Formula & Symmetry & System & Functional & Formation energy E$_f$ [eV] \\
\hline
Fe$_2$RhPd & P4/mmm & neutral Pd vacancy, 32-site supercell, all Δμ = 0 relative to the elemental phases & r2SCAN meta-GGA & 2.2 \\